ωB97X-D3(BJ) run on vapor-phase conversion of SnH3(CH3) and BH3 into SnH4 and BH2CH3 by exchange of ligands finished: bond length r(Sn–C) (reactant 1, reacting bond) = 2.13 angstrom, Mayer bond order of the reacting Sn-C bond in the first reactant = 1.04, q(Sn) (Hirshfeld, reactant 1) = 0.39 e, d(B–H) of the reacting bond in the second reactant = 1.20 angstrom, B–H Mayer bond order in the second reactant (reacting bond) = 0.98, Hirshfeld charge of the boron atom in the second reactant = 0.18 e